Simulation summary

formula & system & method & mass density [g/cm³] & effective polar phonon wavenumber [cm^-1] \\
\hline
polar orthorhombic (Pca21) Hf$_{0.5}$Zr$_{0.5}$O$_2$ with C on 1.56% of the anion sites and compensating vacancies on 1.56% of the O sites & no applied stress, one SQS realization with cell contents Hf$_{16}$Zr$_{16}$CO$_{62}$ & r2SCAN+rVV10 & 8.208 & 298 \\